Within DFT-r2SCAN, YRhP (space group I41md) is found to have a mean atomic volume of 18.5 Å³/atom.

Within DFT-r2SCAN, CaAu2SnGe (space group P4/nmm) is found to have an EFG tensor eigenvalue Vzz for Ca of 0.70 ×10²¹ V/m², a η of the EFG at Ca of 0.00, a modulus of the calcium nuclear quadrupole coupling e²Qq/h of 0.694 MHz, a highest-frequency Ca NQR line of 0.149 MHz, an EFG tensor eigenvalue Vzz for Sn of -8.43 ×10²¹ V/m² and a η of the EFG at Sn of 0.00.

Mg2AuGa3 (space group Pmm2) was studied in DFT-r2SCAN, where its energy width ΔE of the hyperbolic window equals 0.00 eV and its average interband ε₂ between 800 and 2500 nm equals 27.

Within DFT-r2SCAN, NbMn3 (space group R-3m) is found to have a mean atomic volume of 14.5 Å³/atom.